First-principles data

B2 cesium bromide (1 1 0) surface, t$_{film}$ = 12.0 Å | PET-OMAD-S+D3(BJ) (machine-learned potential) | specific surface energy 0.31 J m-2